Computed values

1. Al4 Au1 Cu1 (I422, #97): PET-OMAD-S (machine-learned potential) cell volume per atom 15.9 Å3/atom
2. Al5 As4 P1 (Cm, #8): PBEsol+D3 directionally averaged hole effective mass (harmonic mean) 0.257 m₀
3. Ge1 O6 Sn1 Zn2 (R3, #146): PBE unit-cell edge length a 5.215 Å, unit-cell edge length c 13.76 Å, crystallographic density Dx 6.427 g cm⁻³, average nearest-neighbour interatomic distance 1.965 Å, mean interatomic distance between germanium and its 6 nearest neighbouring atoms 1.943 Å
4. Al2 Ga3 Sb5 (11-20) surface (R3m, #160), slab thickness = 6.6 Å: PBE valence band maximum below the vacuum level 4.71 eV
5. Mo3 Nb1 S8 (P-6m2, #187), phosphorus at the sulfur position (site 4 of 4), dopant: P, 4.17%: r2SCAN+D3(BJ)-ATM (remark: doubtful) electronic density of states near the Fermi level (within about 0.4 eV) 0.261 states/eV per atom
6. MoB2 (P63/mmc), (10-10) surface, 10.1 Å film: PBEsol average nearest-neighbour interatomic distance 1.897 Å, distance between the top and bottom atomic planes of the slab 7.972 Å, separation of the closest pair of atoms 1.662 Å
7. K2PdC2 (P-3m1), (11-20) surface, 10.4 Å film: PBE average nearest-neighbour interatomic distance 2.046 Å, distance between the top and bottom atomic planes of the slab 7.828 Å, separation of the closest pair of atoms 1.272 Å
8. Ge2 Hf3 Rh3 Si1 (P-6, #174): PBEsol electronic density of states near the Fermi level (within about 0.4 eV) 0.552 states/eV per atom
9. TaNbP2 (Cm), neutral Ta vacancy (site 3 of 3), 36-atom cell, from the pure elements: PET-MAD-S 1.6 (machine-learned potential) E_f 3.03 eV
10. Mo1 Nb1 S1 Se3 (P3m1, #156), neutral vacancy on the niobium sublattice, 24 atoms/cell: optB88-vdW electronic density of states near the Fermi level (within about 0.4 eV) 0.250 states/eV per atom
11. α-NaHg: r2SCAN electronic density of states near the Fermi level (within about 0.2 eV) 0.385 states/eV per atom
12. Ag3 In1 (C2/m, #12), lead at the indium position, dopant: Pb, 25%: PBE+D3 electronic density of states near the Fermi level (within about 0.4 eV) 0.289 states/eV per atom
13. β-cristobalite SiO2 (I-42d, #122): r2SCAN unit-cell edge length a 4.965 Å, unit-cell edge length c 7.324 Å [experimental value: a = 5.07, c = 7.17 Å (β-cristobalite)]
14. C (R-3m), sheet, 5 layers: rev-vdW-DF2 (remark: doubtful: the gap is so narrow that the bands may be crossed or inverted) calculated min. direct gap 0.021 eV [experimental value: bulk C (diamond, Fd-3m): smallest direct gap = 7.12 eV (natural diamond, onset of direct absorption, optical absorption)]
15. Al1 Ga3 O6 (R3, #146), mercury at the gallium position (site 3 of 3), on 1 of 12 sublattice sites: LDA (remark: doubtful: it includes the strain energy of another functional's geometry) substitution energy 6.30 eV
16. Al1 In1 O6 Sc2 (Cm, #8): PBEsol electron effective mass m* 0.49 m₀
17. Ge2 N2 O1 (110) surface (Cmc2_1, #36), slab thickness = 14.8 Å: PBEsol calculated min. direct gap 2.279 eV
18. C2 Ti1 Zr1 (010) surface (Pmmn, #59), slab thickness = 9.1 Å: PBE average nearest-neighbour interatomic distance 2.199 Å, distance between the top and bottom atomic planes of the slab 6.888 Å, separation of the closest pair of atoms 2.113 Å
19. PdPb2 (I4/mcm): PBEsol electronic density of states near the Fermi level (within about 0.2 eV) 0.489 states/eV per atom
20. Al2S3 (R-3c), neutral Al vacancy, 40-atom cell, S-rich: PBE+D3(BJ) (remark: doubtful: it includes the strain energy of another functional's geometry) E_f 3.09 eV
21. CoPtNi (Imm2): EAM (force field) cell volume per atom 12.0 Å3/atom
22. Cs2TiPS (P2/m), Si substituting for P, 1 in 5: PET-OMat-S (machine-learned potential) substitution energy 1.42 eV
23. Ag2CuSn (P21/m), Pb substituting for Ag (11-fold site), under -1.2% of biaxial strain in the (001) plane (on the ordered crystal's own axes), 12.5% Pb: optB88-vdW electronic density of states near the Fermi level (within about 0.4 eV) 0.302 states/eV per atom
24. Bi4 I4 S3 Se1 (Pm, #6): HSE06+D3(BJ) calculated E_gap 2.41 eV